| compound | case | theory | remark | result |
|---|---|---|---|---|
| interstitial carbon at the coincidence boundary between Al3Sc(111) and the Ta-terminated (0001) surface of WC-type TaN | most favorable segregation site, 1 solute per 0.87 nm², supercell with 1:4 surface cells, rotation angle 0°, in-plane strains in TaN of -1.6% and -1.6% | DFT-r2SCAN | an idealized interface, with no sites tried inside the TaN | smallest C-Al spacing around the C solute 1.98 Å; smallest C-Sc spacing around the C solute 2.12 Å; smallest C-Ta spacing around the C solute 2.16 Å; Voronoi cell volume of the C solute 9.4 Å^3 |
| AlMe2Cl adsorbed on fluorinated α-Al2O3(0001), with 5.1 terminal F and 5.1 bridging F per nm² | 0.73 intact molecules per nm² | ωB97M-V//r2SCAN+rVV10 | not checked against measurements; counts from the monomer, though the vapour can be largely dimers | E_slab+ads − E_slab − E_ads,free -1.76 eV |
| CoCp(CO)2 adsorbed on a free monolayer of MoS2 | 0.72 intact molecules per nm² | r2SCAN+rVV10 | - | net atoms-in-molecules (Bader) charge on the adsorbate 0.01 e; shift in the local vacuum level above the surface upon adsorption -0.42 eV |
| SiO2-covered Si(110) | O atom (bonded to 2 Si at 1.63 to 1.64 Å with an angle of 141°; 1.6 Å from the defect's centre; 0.5 Å into the Si from the interface) at a Si vacancy (charge +1; spin moment 1 μB; 1.0 Å into the Si from the interface) in a stack | HSE06 ΔSCF | atoms' shifts narrowly missed their lab check; one small model of the interface; the mean of any spin-split line; atoms move off their sites; includes this model's interface dipole | O 1s binding energy shift relative to the average inside the defect-free amorphous SiO2 -0.15 eV |
| AlB2-type ScB2 | - | r2SCAN + Boltzmann transport | this method missed its lab check | electron-phonon resistivity at 373 K along [100] 12.2 μΩ-cm; ρc(373 K), phonon-limited 13.8 μΩ-cm; average electrical resistivity over crystal directions at 373 K, phonon scattering only 12.7 μΩ-cm |
| the gas-phase dissociative ionization e⁻ + GaCl2(NH2) → GaCl2⁺ + NH2 + 2 e⁻ | - | ωB97M-V//ωB97X-D3(BJ) | not checked against measurements | thermochemical onset at 0 K 11.80 eV |
| gadolinium-doped Hf0.5Zr0.5O2 in the polar Pca2_1 phase, Gd on 6.25% of cation sites with compensating V_O on 1.56% of O sites | (001) layer under equibiaxial strain of 0%, one Hf15Zr15Gd2O63 special quasi-random cell, domain-wall-free switching through Pbcm with oxygen displaced across the cation layers | DFT-r2SCAN | the same calculation in r2SCAN+rVV10 missed its lab check; real films switch at far lower fields | forward intrinsic coercive field (maximum-slope estimate from the switching path) 17.9 MV/cm; Ec,int from the path's maximum slope, backward direction 17.3 MV/cm |
| a-InGaZnO4 obtained at a quenching rate of 270 K ps⁻¹ | Ga atom (bonded to 4 O; 2.52 Å from the defect) at an O vacancy (charge +2; the missing O was bonded to 1 Ga and 2 Zn; nearest metals Zn at 2.2 Å, Zn at 2.4 Å, Ga at 2.5 Å, Ga at 2.7 Å and Ga at 2.7 Å) | DFT-r2SCAN | not checked against measurements; a learned potential made the glass; includes a lasting rearrangement of the glass; without the cell's charged background, about 0.2 eV higher per unit of positive charge; with the core hole its sign may differ | initial-state Ga 1s binding energy relative to the average for gallium in the defect-free film 0.34 eV; initial-state ΔBE(Ga 1s) vs. the same atom without the defect 0.56 eV |